Calculated properties

According to HSE06 at r2SCAN's lattice, Pt on Si's site next to interstitial H in diamond cubic Si [Fd-3m] (charge 0, Cs symmetry) has a defect bond length d_H-Pt from a single-k-point calculation in the 64-site supercell of 1.614 Å.